Computed values

Crystal; Space group; Theory; Electron effective mass [m_e]
MgCd2ZnO4; Cm; DFT (PBEsol); 0.11